Computed values

* H₂* → 2 H* on C₂H₅-precovered Ru(0001) (5.9 C₂H₅/nm²), surface cell area 1.02 nm²: rev-vdW-DF2 (remark: this method missed its lab check on clean surfaces' barriers; a stray imaginary mode, so a lower structure may lie near; an adsorbed state may be short-lived; getting through the layer probably has a higher barrier; no saddle, as the path falls straight to the products; the top lies below the separated reactants or products) activation energy along the proposed path, from the adsorbed reactant -0.04 eV
* *MoOCl₄ → *MoCl₄ + *O on Mo(321) predosed with oxygen to 10.8 atoms nm⁻², surface cell area 1.11 nm²: rev-vdW-DF2 (remark: this method missed its lab check on clean surfaces' barriers; the layer rearranges into a higher form than its reference, and a lower one may exist; it may split as it lands; the barrier may be far too high, as the top wasn't joined to the reactant; no saddle, as the path falls straight to the products) activation energy along the proposed path, from the adsorbed reactant 0.58 eV